{"compound": "aqueous [CoCl4]²⁻ ion", "system": "tetrahedral, quartet", "method": "B3LYP-D4/C-PCM with no outer waters", "bond length from Co to Cl [Å]": 2.324}
{"compound": "aqueous [CoCl2(OH)(H2O)3]", "system": "octahedral, singlet", "method": "B3LYP-D4/C-PCM with no outer waters", "remark": "a closed shell was kept, though an open one is lower", "bond length from Co to Cl [Å]": 2.240, "bond length from Co to hydroxide [Å]": 1.850, "shortest bond length from Co to water [Å]": 1.989, "longest bond length from Co to water [Å]": 2.009}